The (101) surface plane of Sc4Zn (I4/mmm) (9.6 Å thick layer) was studied in GGA-PBEsol, where its density of states within about 0.2 eV of the Fermi level equals 1.552 states/eV per atom.

Within r2SCAN+SOC, the (110) surface plane of CoHfRuZr (F-43m) (4.5 Å thick layer) is found to have a density of states within about 0.2 eV of the Fermi level of 0.828 states/eV per atom, a largest spin moment on one atom of 1.085 μB and a largest orbital moment on one atom, in size of 0.073 μB.

The (100) surface of Ag4Cu (P4/nmm) (7.1 Å film) was studied in HSE12, where its density of states within about 0.2 eV of the Fermi level equals 0.232 states/eV per atom.

The (10-10) surface of Zr6RuIn (R-3) (4.7 Å film) was studied in HSE, where its density of states within about 0.2 eV of the Fermi level equals 0.758 states/eV per atom.